DFT-PBEsol predicts that SrCu2Se2 (P-3m1) (remark: without LO-TO splitting) has a highest zone-center phonon of 190 cm-1.
DFT (LDA) predicts that the (101) surface of Hf5CuZn4 (P4/mmm) (9.5 Å film) has a work function of 3.51 eV.
DFT-PBEsol gives Cd substituting for In in InGa3 (P4mm) (1 in 8) (remark: doubtful) a density of states within about 0.4 eV of the Fermi level of 0.387 states/eV per atom.
DFT-PBEsol predicts that a neutral Ga-on-P antisite defect (site 4 of 5) in monoclinic ordered GaP0.625Sb0.375 (Pm, monoclinic) (32-site supercell, all Δμ = 0 relative to the elemental phases) (remark: doubtful) has a formation energy of 1.70 eV.
DFT-PBEsol gives a (11-20)-oriented surface of trigonal InGa3P3Sb (P3m1, trigonal) (10.1 Å slab) an ionization potential of 4.88 eV.
DFT-PBEsol predicts that the (101) surface of Mg2Rh3In (P4/mmm) (11.9 Å film) has a calculated band gap of 0.00 eV.
HISS predicts that a (110)-oriented surface of tetragonal Pd3NiCu2 (P4/mmm, tetragonal) (6.2 Å slab) (remark: doubtful: it includes the strain energy of another functional's geometry) has a surface energy of 1.18 J/m2.
hybrid DFT (HSE06) predicts that orthorhombic Be3HgTe2S2 (Cmm2, orthorhombic) has a mean distance from S to its 4 nearest neighbours of 2.292 Å.
DFT-PBEsol gives a (110)-oriented surface of monoclinic Li8Pb3 (C2/m, monoclinic) (4.0 Å slab) a work function of 3.01 eV.
r²SCAN+SOC predicts that a (110)-oriented surface of tetragonal ordered Hf0.25Zr0.75N (P4/mmm, tetragonal) (9.1 Å slab) has a work function of 1.99 eV.
hybrid DFT (HSE06) gives a neutral Se-on-Nb antisite in LiAg2NbSe4 (P-42m) (32-atom cell) a calculated widest gap near the Fermi level of 2.045 eV and a calculated gap between filled and empty levels of 0.000 eV.
rev-vdW-DF2 gives orthorhombic ordered MoS0.5Se1.5 (Pmn2_1, orthorhombic) (remark: doubtful: it includes the strain energy of another functional's geometry) a formation energy of -0.77 eV/atom.
DFT (r2SCAN) gives Pd substituting for Rh in Y3IrRhPtZn3 (P3) (1 in 6) a lattice constant a of 7.179 Å, a lattice constant c of 3.852 Å, a mean distance from the doped site to its 9 nearest neighbours of 2.741 Å and a change in volume per atom of 0.153 %.
rev-vdW-DF2 predicts that a (010)-oriented surface of monoclinic LaRuSi2 (P2_1/m, monoclinic) (4.1 Å slab) (remark: doubtful: it includes the strain energy of another functional's geometry) has a surface energy of 1.48 J/m2.
DFT-PBEsol gives trigonal BaMnP2Se8 (P-3, trigonal) a lowest optical phonon at the zone centre (negative if imaginary) of 41.93 cm⁻¹.
DFT-PBEsol predicts that a (100)-oriented surface of tetragonal SrRuRhP2 (I-4m2, tetragonal) (3.9 Å slab) (remark: doubtful) has a density of states within about 0.2 eV of the Fermi level of 0.675 states/eV per atom.
DFT-PBEsol predicts that the (001) surface of YRe4Si2 (P42/mnm) (10.3 Å film) has a surface energy of 3.01 J/m2.
DFT (r2SCAN) predicts that the (11-20) surface of GaAl2BP4 (P3m1) (3.7 Å film) has a surface energy of 0.54 J/m2.
DFT (r2SCAN) gives the (010) surface of W5Ag3 (Immm) (11.3 Å film) a work function of 4.96 eV.
DFT (LDA) predicts that tetragonal ZnSb2 (P4_32_12, tetragonal) (remark: doubtful: it includes the strain energy of another functional's geometry) has a formation energy of 0.03 eV/atom.
r²SCAN+D4 predicts that the (110) surface of rutile MgF2 (P42/mnm) (13.1 Å film) has an ionization potential of 9.37 eV.
DFT-PBEsol gives cubic ZrFeCoGa (F-43m, cubic) a lattice constant a of 5.959 Å.
DFT (LDA) predicts that tetragonal CdS (P4_2/mnm, tetragonal) (remark: doubtful: it includes the strain energy of another functional's geometry) has a formation energy of -0.62 eV/atom. Measurements on CdS (P63mc) find a formation enthalpy of -34.6 kcal/mol (291 K).
PBEsol+DMFT predicts that CaCu2O3 (Pmmn) has a largest lasting moment of a d shell in the paramagnet of 0.819 μB and a largest instantaneous moment of a d shell of 0.929 μB.
hybrid DFT (HSE06) gives Ge substituting for In (site 2 of 3) in In3GaAl2As6 (Cm) (1 in 9) (remark: doubtful: it includes the strain energy of another functional's geometry) a substitution energy of 1.55 eV.
hybrid DFT (HSE06) predicts that a (100)-oriented surface of tetragonal ordered CdS0.8Se0.2 (I-4, tetragonal) (9.3 Å slab) has a calculated smallest direct gap of 1.998 eV.
DFT-PBEsol gives a (11-20)-oriented surface of rhombohedral Hf2S3 (R-3, rhombohedral) (12.1 Å slab) a calculated band gap of 0.00 eV.
DFT-PBEsol gives the (100) surface of Ca3HfZr2N6 (C2/m) (21.1 Å film) an ionization potential of 3.33 eV.
PBEsol+DMFT gives rhombohedral NiCu (R-3m, rhombohedral) a largest lasting moment of a d shell in the paramagnet of 0.282 μB, a largest instantaneous moment of a d shell of 1.020 μB and a mass enhancement of the quasiparticles of 2.123.
hybrid DFT (HSE06) gives a neutral B-site vacancy in cubic Y2Pd6B (Fm-3m, cubic) (36-atom simulation cell) a density of states within about 0.4 eV of the Fermi level of 0.239 states/eV per atom.
DFT-PBEsol predicts that Pb at the Ta position in tetragonal ordered Ta0.5Nb0.5Ru3 (I4/mmm, tetragonal) (1 of 4 replaced) (remark: doubtful: it relaxed to a cell whose proportions differ from the given one's by over 8%) has a density of states within about 0.4 eV of the Fermi level of 1.123 states/eV per atom.
hybrid DFT (HSE06) gives hexagonal Ti2TaCu6 (P6/mmm, hexagonal) (remark: doubtful: it includes the strain energy of another functional's geometry) a formation energy of 0.00 eV/atom.